First-principles data

## orthorhombic magnesium metastannate (MgSnO<sub>3</sub>) (Cmcm, No. 63)
PBEsol results
volume: 11 Å³ per atom

## cubic YCuPdIn (F-43m, No. 216)
HSE06 results
bulk modulus: 96 GPa

## tetragonal SrTaNO<sub>2</sub> (P4mm, No. 99)
MS0 results
volume: 14 Å³ per atom

## rhombohedral Fe<sub>5</sub>CoTe<sub>6</sub> (R-3, No. 148)
r2SCAN results
volume: 20 Å³ per atom

## hexagonal HfAgGe (P-6m2, No. 187)
HSE06 results
remark: doubtful
mean Fermi velocity: 4.380 10⁵ m/s

## TaPt (Pmma)
HSE06 results
elastic Debye temperature: 287.9 K

## AuTe2S (Cm, No. 8)
r2SCAN+SOC results
density of states within about 0.2 eV of the Fermi level: 0.342 states/eV per atom
mean Fermi velocity: 5.827 10⁵ m/s

## Sc2AgGa3 (P3m1)
HISS results
calculated band gap: 0.0 eV

## Lu2MoO6 (I-42m)
rev-vdW-DF2+U results
mean electron mass: 2.78 electron masses

## monoclinic Mg<sub>6</sub>SSe<sub>5</sub> (C2/m, No. 12)
GW (G₀W₀@HSE06) results
calculated band gap: 3.4 eV

## TiFeO3 (Amm2)
TM results
calculated band gap: 0.0 eV

## rhombohedral CsNa<sub>2</sub>InCl<sub>6</sub> (R3, No. 146)
PBEsol results
mean electron mass: 0.71 electron masses

## Ni2In-type calcium fluoride
HSE06 results
remark: doubtful: it includes the strain energy of another functional's geometry
energy relative to the fluorite structure: 216.6 meV/atom

## rhombohedral Sn<sub>3</sub>Si<sub>5</sub> (R3m, No. 160), on the lattice of Ge3Si5
MGGAC results
density of states within about 0.2 eV of the Fermi level: 0.169 states/eV per atom

## orthorhombic La<sub>5</sub>P<sub>4</sub>As (Immm, No. 71)
PBEsol results
elastic Debye temperature: 316.4 K

## LuMgNO (P4/mmm), +3% biaxial strain in the (110) plane
optB86b-vdW results
calculated smallest direct gap: 0.874 eV